Calculated properties

Crystal	Symmetry	System	Functional	Remark	Result
stannite Cu2HgSiTe4	I-42m	-1% uniaxial strain along [100]	DFT-PBEsol	doubtful: the gap is so narrow that the bands may be crossed or inverted	computed electronic band gap 0.08 eV
AgCoRhF6	P312	-	rSCAN	-	total magnetic moment per atom 0.33 μ_B/atom
W-Co-Pt-Ni compound W2CoPt2Ni	P4mm, No. 99	-	DFT-PBEsol	-	average volume per atom 13.6 Å3/atom
AuRh7	Fm-3m	-	HSE12	-	average volume per atom 13.9 Å3/atom